sulvanite Cu₃NbTe₄ | r2SCAN+rVV10 | mean electron effective mass: 1.00 electron masses